Computed values

Q: What does DFT (r2SCAN) give for the (12-2) surface of V9Fe3Ga4 (Pm)?
A: The surface energy σ is 2.2 J/m².

Task: estimate the DFT (r2SCAN) result for trigonal Ru16MnCa7O48 (10-11) (P-31m) (remark: may be polar).
Answer: surface energy σ 0.9 J/m²

Task: estimate the DFT-PBEsol result for tetragonal Ni4La3P4O2 (107) (I4/mmm) (spin polarization neglected) (remark: perhaps lowered by a distortion).
Answer: surface energy σ 1.2 J/m²

Q: What does DFT (r2SCAN) give for tetragonal SnBeNa2S4 (101) (I-4)?
A: The surface energy σ is 0.4 J/m².

Task: estimate the DFT (r2SCAN) result for hexagonal InCdMg6 (0001) (P-6m2).
Answer: surface energy σ 0.5 J/m²

Q: What does DFT (r2SCAN) give for monoclinic Cd2Ge2As3P (101) (C2)?
A: The surface energy σ is 0.6 J/m².

Q: What does r²SCAN+rVV10 give for the (001) surface of SrHfO3 (Pnma)?
A: The surface energy σ is 1.6 J/m².

Q: What does r²SCAN+rVV10 give for orthorhombic WNb (010) (Cmmm)?
A: The surface energy σ is 3.2 J/m².

Task: estimate the DFT (r2SCAN) result for triclinic W2CuTbO8 (11-2) (P-1) (remark: perhaps lowered by a distortion).
Answer: surface energy σ 0.7 J/m²

Q: What does DFT (r2SCAN) give for the (10-10) surface of LuYO3 (P63/mmc)?
A: The surface energy σ is 1.1 J/m².

Task: estimate the DFT (r2SCAN) result for tetragonal In7Ag16LuB8S32 (101) (I-4).
Answer: surface energy σ 0.3 J/m²

Q: What does DFT (r2SCAN) give for cubic Pb4Li15 (110) (I-43d)?
A: The surface energy σ is 0.5 J/m².

Task: estimate the DFT (r2SCAN) result for the (100) surface of La3Ni4Ga4 (I-43m).
Answer: surface energy σ 1.4 J/m²

Task: estimate the DFT (r2SCAN) result for the (101) surface of Ta7Nb (I4/mmm).
Answer: surface energy σ 2.8 J/m²

Task: estimate the DFT (r2SCAN) result for the (001) surface of CuInSnSe4 (I-4).
Answer: surface energy σ 0.5 J/m²

Q: What does DFT (r2SCAN) give for rhombohedral Zr3HfC2 (01-12) (R-3m)?
A: The surface energy σ is 1.9 J/m².

Q: What does DFT (r2SCAN) give for the (011) surface of Mn5Fe (Cmmm)?
A: The surface energy σ is 2.1 J/m².

Task: estimate the r²SCAN+rVV10 result for rhombohedral In2ScSe4 (0001) (R-3m).
Answer: surface energy σ 0.1 J/m²

Q: What does r²SCAN+rVV10 give for monoclinic Ag2TeSe3 (100) (Cc)?
A: The surface energy σ is 0.6 J/m².

Task: estimate the DFT (r2SCAN) result for monoclinic Al2Mn2Sb (201) (C2/m).
Answer: surface energy σ 0.9 J/m²

Task: estimate the DFT (r2SCAN) result for monoclinic TiZr2N2 (20-1) (C2/m).
Answer: surface energy σ 1.7 J/m²

Q: What does DFT (r2SCAN) give for the (110) surface of V3Co20B6 (Fm-3m)?
A: The surface energy σ is 2.8 J/m².

Task: estimate the r²SCAN+rVV10 result for the (13-1) surface of monoclinic Cu2GeS3 (Cc) (remark: may be polar).
Answer: surface energy σ 0.6 J/m²

Q: What does DFT (r2SCAN) give for monoclinic MoVTi3 (101) (C2/m)?
A: The surface energy σ is 2.1 J/m².